DFT results

crystal & space group & measured & method & remark & magnetic moment [Bohr magnetons per atom] \\
\hline
monoclinic Sm$_{2}$ZrN$_{3}$ & C2/m & - & GGA-PBE & 4f moments left out & 0.00 \\
tetragonal FeV$_{2}$O$_{4}$ & I4$_{1}$/amd & FeV2O4 (spinel, Fd-3m): saturation moment per atom 0.279 μB (4.2 K) & r2SCAN+U & - & 0.00 \\
monoclinic CsSnBSe$_{3}$ & Pm & - & r2SCAN+rVV10 & - & 0.00 \\
rhombohedral CaZrS$_{3}$ (calcium zirconium sulfide) & R3c & - & r2SCAN+D3 & - & 0.00 \\
orthorhombic HgCr$_{2}$Se$_{3}$S & Imm2 & - & r²SCAN & - & 0.86 \\
monoclinic BaAg$_{2}$CdSb$_{2}$ & P2$_{1}$/m & - & r2SCAN+rVV10 & - & 0.00 \\
Tl2PdF4 & C2/m & - & r²SCAN & - & 0.00 \\
Np2P & P-3m1 & - & GGA-PBE & - & 0.00 \\
cubic Sc$_{2}$RuZn$_{5}$ & Pn$\bar{3}$m & - & r²SCAN & - & 0.00 \\
orthorhombic Rb$_{2}$HfBi$_{2}$ & Ibam & - & r²SCAN & - & 0.00 \\
rhombohedral Ca$_{5}$Ni$_{9}$Si$_{4}$ & R$\bar{3}$m & - & r²SCAN & - & 0.00 \\
tetragonal Cs$_{2}$Si$_{2}$S$_{5}$ & I$\bar{4}$2m & - & HSEsol & - & 0.00 \\
orthorhombic WO$_{3}$ (tungsten trioxide) & Pnma & - & r2SCAN+rVV10 & - & 0.00 \\
cubic LiNi$_{2}$Al & Fm$\bar{3}$m & - & r²SCAN & - & 0.08 \\
monoclinic MgMn$_{19}$O$_{20}$ & C2/m & - & r2SCAN+U & the magnetic order is undecided & 0.38 \\
hexagonal Zr$_{2}$B & P6$_{3}$/mmc & - & r²SCAN & - & 0.00 \\
monoclinic Mn(SO$_{4}$)(OH) & C2/c & - & PBE+U & - & 0.00 \\
monoclinic NbSCl$_{3}$ & C2/c & - & PBE+D3 & - & 0.00 \\
TiSnO3 & R-3 & - & HSE & - & 0.00 \\
triclinic N$_{2}$S$_{3}$Cl$_{2}$ (thiodithiazyl dichloride) & P1 & - & r2SCAN+D4 & - & 0.00 \\
VF2 & P21212 & - & r2SCAN+U & the magnetic order is undecided & 0.00 \\
hexagonal TaWOs$_{3}$Ir$_{3}$ & P6$_{3}$/mmc & - & r²SCAN & - & 0.00 \\
tetragonal Cs$_{2}$GeI$_{2}$Br$_{4}$ & I4/mmm & - & r²SCAN & - & 0.00 \\
hexagonal Li$_{3}$SrGa$_{8}$ & P6/mmm & - & r²SCAN & - & 0.00 \\